the reaction CH3C(CH)OH* → CH2C(CH)OH* + H* on Ni(111) was studied in rev-vdW-DF2 (remark: not checked against measurements), where its ΔE<sub>rxn</sub> (species adsorbed separately) equals -0.13 eV.
Within r²SCAN + T-matrix and Boltzmann transport, the point defect Si<sub>i</sub> in diamond (C) (neutral charge state, spin moment 2 μ<sub>B</sub>, defect density 1×10²⁰ cm⁻³) (remark: this method missed its lab check; leaves out scattering by the defect's spin or reorientation) is found to have an average rate of phonon scattering by defects at 4 THz from bond-stiffness changes alone of 0.92 ns⁻¹, an average rate of phonon scattering by defects at 6 THz from bond-stiffness changes alone of 5.7 ns⁻¹, an average rate of phonon scattering by defects at 8 THz from bond-stiffness changes alone of 27 ns⁻¹, an average rate of phonon scattering by defects at 12 THz from bond-stiffness changes alone of 150 ns⁻¹, an average rate of phonon scattering by defects at 16 THz from bond-stiffness changes alone of 190 ns⁻¹ and an average rate of phonon scattering by defects at 24 THz from bond-stiffness changes alone of 140 ns⁻¹.